Simulation summary

We ran r2SCAN+rVV10 on tetragonal SrPd(CN)4 (space group I4/m) and found that its net magnetic moment is 0.00 μB/atom.

When the (10-15) surface of trigonal BiV2Te3I (space group P3m1) is calculated with r2SCAN+D4 (remark: may be polar), the surface energy is 0.49 J/m2.

When tetragonal Na2MgSnSe4 (space group P4/nbm) is calculated with r2SCAN+rVV10, the mean surface energy of the equilibrium shape is 0.36 J/m², the share of the equilibrium shape on its main form of face is 38 %, the flatness of the equilibrium shape is 1, the elongation of the equilibrium shape is 2.66, the sphericity of the equilibrium shape is 0.85 and the formation energy of a 5 nm particle is -0.960 eV per atom.

When Al2Si2Te7 (space group C2) is calculated with r2SCAN, the electronic permittivity by r2SCAN is 7.63.

We ran r2SCAN on As2S9 (space group R32) and found that its net magnetic moment is 0.00 μB/atom.

We ran r2SCAN on the (311) surface of cubic Tb2CdS4 (space group Fd-3m) and found that its surface energy is 0.74 J/m2.

We ran r2SCAN on CeTe2O6 (space group P21/c) and found that its net magnetic moment is 0.00 μB/atom.

When the (10-14) surface of rhombohedral Ta3C2 (space group R3m) is calculated with r2SCAN, the surface energy is 2.73 J/m2.